Computed values

Q: What does r²SCAN give for a (10-10)-oriented K1 Pt5 surface (P6/mmm)?
A: The WF is 3.2 eV.

Task: estimate the r²SCAN result for the (0001) surface of AuB6N4 (P-3).
Answer: WF 4.4 eV

Task: estimate the GGA-PBEsol result for a (131)-oriented Ca1 Ge3 La1 surface (Cmcm).
Answer: WF 3.6 eV

Task: estimate the r²SCAN result for a (110)-oriented Nb1 Re2 W1 surface (Fm-3m).
Answer: WF 4.7 eV

Task: estimate the r²SCAN result for a (102)-oriented Al1 Ba1 Pd4 Si2 surface (P4/mmm).
Answer: WF 3.8 eV

Q: What does GGA-PBEsol give for a (0001)-oriented N10 Nb2 Zr7 surface (P6_3/mmc)?
A: The WF is 6.7 eV.

Task: estimate the r²SCAN+rVV10 result for a (001)-oriented Hf4 Ni1 Te3 surface (P4/nmm) (spin-unpolarized).
Answer: WF 4.1 eV

Q: What does r²SCAN give for a (211)-oriented Cu3Au-type MgPt3 surface?
A: The WF is 4.7 eV.